When Mn_Si in Si (charge -2, spin 5/2, about Td symmetry, nucleus: Si with 4 Si at 2.35 to 2.36 Å, 7.71 Å from the atom with the most spin, mean of 12 alike) is calculated with HSE06 (remark: the isotropic part lacks core polarization), the ²⁹Si HFC Axx (principal value of smallest magnitude) is -0.41 MHz, the ²⁹Si hyperfine parameter A2 (principal values ordered by magnitude) is -0.45 MHz and the ²⁹Si principal hyperfine coupling constant of largest magnitude is -0.74 MHz. When B on C's site next to F on C's site in 4H-SiC (P63mc) (4H polytype, charge +1, spin 1/2, on the quasi-cubic site of C and the quasi-cubic site of C, about C1 symmetry, nucleus: Si with 3 C at 1.89 to 1.90 Å and 1 B at 1.96 Å, 6.32 Å from the atom with the most spin) is calculated with HSE06 (remark: this charge is never the stable one; the isotropic part lacks core polarization), the ²⁹Si HFC Axx (principal value of smallest magnitude) is -23.8 MHz, the ²⁹Si hyperfine parameter A2 (principal values ordered by magnitude) is -24.4 MHz and the ²⁹Si principal hyperfine coupling constant of largest magnitude is -29.2 MHz. When the (As_Si + F_i) complex in alpha-quartz O2Si (charge -1, spin 1/2, about C1 symmetry, nucleus: Si with 4 O at 1.60 to 1.63 Å, 3.07 Å from the atom with the most spin) is calculated with HSE06 (remark: this charge is never the stable one; the isotropic part lacks core polarization), the ²⁹Si HFC Axx (principal value of smallest magnitude) is -5.79 MHz, the ²⁹Si hyperfine parameter A2 (principal values ordered by magnitude) is -6.08 MHz and the ²⁹Si principal hyperfine coupling constant of largest magnitude is -11.3 MHz. We ran HSE06 on N on O's site in Si2N2O (Cmc21) (charge 0, spin 1/2, about Cs symmetry, nucleus: Si with 1 O at 1.62 Å and 3 N at 1.72 to 1.73 Å, 3.87 Å from the atom with the most spin, mean of 2 alike) (remark: the isotropic part lacks core polarization) and found that its ²⁹Si HFC Axx (principal value of smallest magnitude) is 0.68 MHz, its ²⁹Si hyperfine parameter A2 (principal values ordered by magnitude) is 1.56 MHz and its ²⁹Si principal hyperfine coupling constant of largest magnitude is 1.59 MHz. We ran HSE06 on C on Si's site next to a vacancy of N in β-Si3N4 (P63/m) (charge -2, spin 1/2, on the N site with 3 Si at a mean 1.74 Å, about C1 symmetry, nucleus: Si with 3 N at 1.80 to 2.03 Å and 1 C at 1.97 Å, 1.97 Å from the atom with the most spin) (remark: the isotropic part lacks core polarization) and found that its ²⁹Si HFC Axx (principal value of smallest magnitude) is -25.5 MHz, its ²⁹Si hyperfine parameter A2 (principal values ordered by magnitude) is -29.3 MHz and its ²⁹Si principal hyperfine coupling constant of largest magnitude is -32.1 MHz. When a vacancy of Ge in zinc-blende SiGe (F-43m) (an ordered alloy, charge -1, spin 1/2, about Cs symmetry, nucleus: Si with 4 Ge at 2.40 to 2.43 Å, 4.14 Å from the atom with the most spin) is calculated with HSE06 (remark: a lower, rearranged state exists; the state is in doubt; the ground state is unsure; the isotropic part lacks core polarization), the ²⁹Si HFC Axx (principal value of smallest magnitude) is -21.3 MHz, the ²⁹Si hyperfine parameter A2 (principal values ordered by magnitude) is -22.1 MHz and the ²⁹Si principal hyperfine coupling constant of largest magnitude is -36.2 MHz.